crystal & symmetry & case & theory & remark & substitution energy [eV] \\
\hline
BaAgSbSe3 & P21/m & Bi substituting for Sb, 1 in 4 & HSE06 & doubtful: it includes the strain energy of another functional's geometry & -0.49 \\
ε-indium monoselenide & - & Cd_In center (site 2 of 2), 1/16 substitution & HSE06+D3(BJ) & doubtful: it includes the strain energy of another functional's geometry & 1.06 \\
Al₂GaN₄Y & #6 & Zn_Ga center, 1/4 substitution & r²SCAN+rVV10 & - & 2.36 \\
KLaFe2O6 & P4/mmm & Co substituting for Fe, 1 in 8 & r2SCAN & - & 1.35 \\
TiPdGe & P31m & Ru substituting for Pd, 1 in 9 & PBEsol & - & 0.37 \\
double perovskite Ba₂MgO₆U & - & Sr_Ba center, 1/8 substitution & r²SCAN+D4 & - & 0.30 \\
Cd4HgS3Te2 & Cm & Se substituting for Te (next to 2 Cd and 2 Hg), 1 in 6 & PBEsol & - & -0.33 \\
CsMnTe₂ & #2 & Mg_Mn center, 1/8 substitution & PET-OMat-S (machine-learned potential) & - & -0.93 \\